Simulation summary

Q: What does r²SCAN+rVV10 give for Zn2SnO6C (C2/m, monoclinic)?
A: The net magnetic moment is 0.00 μB per atom.

Task: estimate the G0W0 from r²SCAN (with r²SCAN's spin-orbit coupling added) result for Tl4Sb4TeS7 (P1).
Answer: calculated least direct gap by G0W0 with spin-orbit coupling 0.99 eV and calculated excess of the least direct gap over the band gap by G0W0 with spin-orbit coupling 0.08 eV

Q: What does r2SCAN meta-GGA give for wolframite-type scandium tantalate?
A: The shear modulus is 79 GPa and the Young's modulus is 209 GPa.

Q: What does r2SCAN meta-GGA give for CaAlSi4N7 (P63mc)?
A: The net magnetic moment is 0.00 μB per atom.

Task: estimate the HSE06 hybrid DFT result for Ag2CdSiTe2Se2 (C2).
Answer: calculated least direct gap 1.33 eV and calculated band gap with spin-orbit coupling 1.17 eV

Q: What does r2SCAN meta-GGA give for Si2CO6 (I4_1/amd, tetragonal)?
A: The density is 2.23 g/cm³, the energy above competing phases is 16 meV/atom and the cohesive energy is 6.23 eV/atom.

Task: estimate the PET-OMat, harmonic, on a structure that the potential relaxed and DFT didn't result for Nb2SeS2 (C222_1, orthorhombic).
Answer: lowest optical phonon at Γ (negative if imaginary) by a learned potential 70 cm⁻¹, highest phonon at Γ without the LO shift by a learned potential 391 cm⁻¹, lowest phonon among the waves that double the cell (negative if imaginary) by a learned potential 45 cm⁻¹, most imaginary phonon (negative, or 0 if there is none) by a learned potential 0 cm⁻¹, top of the phonon spectrum by a learned potential 391 cm⁻¹ and mean phonon frequency by a learned potential 232 cm⁻¹

Task: estimate the r²SCAN+rVV10 result for the (210) surface of TiMnOsAl (F-43m).
Answer: surface energy 2.64 J/m²

Task: estimate the r²SCAN+rVV10 result for SnBiCl5 (P2_1/c, monoclinic).
Answer: net magnetic moment 0.00 μB per atom

Task: estimate the DFT (PBEsol) result for MnYB2 (Pnma, orthorhombic).
Answer: density 6.09 g/cm³, energy above competing phases 58 meV/atom and states at Fermi level 0.19 per eV per atom

Task: estimate the r²SCAN+U+rVV10 result for SnCr2O5 (Pnna, orthorhombic).
Answer: formation energy -2.12 eV per atom

Q: What does r²SCAN+rVV10 give for InTlPm2Li4 (P4/mmm, tetragonal)?
A: The density is 6.41 g/cm³, the energy above competing phases is 0 meV/atom and the states at Fermi level is 0.19 per eV per atom.